DFT results

As4Ge6PSb (space group Cm)
functional: HSE06+D3
mixing enthalpy with respect to C2/m Ge3As2P and C2/m Ge3As2Sb: 5.199 meV/atom